Computed values

Formula & Space group & Method & Remark & Result \\
\hline
Heusler GaNbRu2 & - & DFT (r2SCAN) & - & net spin moment 0.00 Bohr magnetons per atom \\
RbLiCl2 & Cmcm & DFT (PBE) & - & formation energy from the elements -1.93 eV/atom \\
Th5C3H4 & Immm & DFT (r2SCAN) & - & formation energy from the elements -0.49 eV/atom \\
CrV2B2 & P4/mbm & DFT (r2SCAN) & - & D_calc 6.17 g/cm^3; energy above the convex hull of competing phases 20 meV atom⁻¹; cohesive energy 5.76 eV/atom \\
Ta2ThBaO8 & I-4 & DFT (r2SCAN) & - & V/N 14.7 Å³/atom \\
MoTl2O4 & C2 & DFT (r2SCAN) & - & formation energy from the elements -1.68 eV/atom \\
V2Cd3O8 & C2/m & DFT (r2SCAN) & - & theoretical Eg (direct) 3.09 eV \\
Au3Ho & Pmmn & DFT (r2SCAN) & 4f moments left out & net spin moment 0.00 Bohr magnetons per atom \\